a free-standing (100) film of 8 cation layers cut from tetragonal (P42/nmc) HfO2 (indexed on a 3.6 × 3.6 × 5.2 Å cell, with 1 × (O added as a peroxide) on each face per 37 Å² cell) was studied in r2SCAN+rVV10 (remark: not checked against measurements; it may have no barrier to the lower form; only metastable), where its tensile (+) or compressive (−) surface stress along the cell's 5.16 Å axis equals -0.04 N/m, its surface stress ⊥ 5.16 Å cell edge (+ tensile, − compressive) equals 5.48 N/m and its magnitude of the surface shear stress along the 5.16 Å cell edge equals 0.06 N/m.